Calculated properties

- trigonal GeSSe (space group P3m1), 2D form, 2 ML: PET-MAD-S 1.6+D3(BJ) (machine-learned potential) cleavage energy E<sub>cl</sub> 0.4 J m⁻²